LuIn<sub>3</sub>O<sub>6</sub> [R32, #155] | r2SCAN | density 7.88 g/cm3 | energy relative to competing phases 32 meV/atom | atomization energy per atom 5.18 eV atom⁻¹